Computed values

PET-OMat-S (machine-learned potential) run on CoNiAl2 (P4/mmm) finished: volume = 11.8 Å³/atom
WC run on WTe2, two-dimensional structure finished: electron affinity = 3.65 eV
PBE run on hexagonal MoN (P63/mmc) (remark: doubtful: it includes the strain energy of another functional's geometry) finished: formation energy = -0.41 eV/atom [experiment: MoN (phase not stated): formation enthalpy -70 kJ/mol]
r2SCAN run on cubic ordered InSb0.75P0.25 (P-43m) (remark: doubtful: the gap is so narrow that the bands may be crossed or inverted) finished: calculated band gap = 0.05 eV
PET-OMat-S (machine-learned potential) run on AlInGa2Sb4 (Pm), 1 + 1 superlattice finished: volume = 31.7 Å³/atom
vdW-DF run on VTeSe, two-dimensional structure finished: largest spin moment on one atom = 0.984 μB
PBE+D3(BJ) run on AuInSe2, two-dimensional structure, two monolayers stacked with a 180° twist, gold above indium finished: density of states within about 0.2 eV of the Fermi level = 0.139 states/eV per atom, binding energy of the two layers = 0.373 J/m²
PBE run on trigonal HfMoCN (P3m1), (3+3) SL finished: density = 10.81 g/cm³, mean distance to the nearest neighbour = 2.240 Å, lattice constant a = 3.067 Å, lattice constant c = 17.00 Å, mean distance from N to its 6 nearest neighbours = 2.273 Å, mean distance from C to its 6 nearest neighbours = 2.264 Å